HSE06 + spin-orbit coupling run on TaZrBa2S6 (space group P2_1/c, #14), p-type conduction finished: absolute Seebeck coefficient S(T = 900 K) at doping level N = 1e+18 cm⁻³ = -27 μV/K, absolute Seebeck coefficient S(T = 900 K) at doping level N = 1e+19 cm⁻³ = -27 μV/K, absolute Seebeck coefficient S(T = 900 K) at doping level N = 1e+20 cm⁻³ = -28 μV/K, absolute Seebeck coefficient S(T = 900 K) at doping level N = 1e+21 cm⁻³ = -35 μV/K
r²SCAN + spin-orbit coupling run on SrCa3Sn2 (space group Pmc21), electrons (remark: The undoped crystal's own electrons and holes change the coefficient by 10 μV/K or more up to 10¹⁸ per cm³ at 600 K and up to 10¹⁹ at 900 K, and the second set's often at heavier doping and lower temperature too. Those values hang on the gap, and on giving electrons and holes the same relaxation time. r2SCAN usually makes a gap too narrow. HSE06 gives these bands a gap of 0.57 eV) finished: absolute Seebeck coefficient S(T = 900 K) at doping level N = 1e+18 cm⁻³ = -182 μV/K, absolute Seebeck coefficient S(T = 900 K) at doping level N = 1e+19 cm⁻³ = -337 μV/K, absolute Seebeck coefficient S(T = 900 K) at doping level N = 1e+20 cm⁻³ = -253 μV/K, absolute Seebeck coefficient S(T = 900 K) at doping level N = 1e+21 cm⁻³ = -115 μV/K
r²SCAN + spin-orbit coupling run on SnSr2SeS3 (space group Ama2, #40), p-type conduction finished: absolute Seebeck coefficient S(T = 900 K) at doping level N = 1e+18 cm⁻³ = 719 μV/K, absolute Seebeck coefficient S(T = 900 K) at doping level N = 1e+19 cm⁻³ = 520 μV/K, absolute Seebeck coefficient S(T = 900 K) at doping level N = 1e+20 cm⁻³ = 323 μV/K, absolute Seebeck coefficient S(T = 900 K) at doping level N = 1e+21 cm⁻³ = 132 μV/K
HSE06 + spin-orbit coupling run on GeSeS (space group P2_1/c, #14), p-type conduction finished: absolute Seebeck coefficient S(T = 900 K) at doping level N = 1e+18 cm⁻³ = 768 μV/K, absolute Seebeck coefficient S(T = 900 K) at doping level N = 1e+19 cm⁻³ = 570 μV/K, absolute Seebeck coefficient S(T = 900 K) at doping level N = 1e+20 cm⁻³ = 374 μV/K, absolute Seebeck coefficient S(T = 900 K) at doping level N = 1e+21 cm⁻³ = 190 μV/K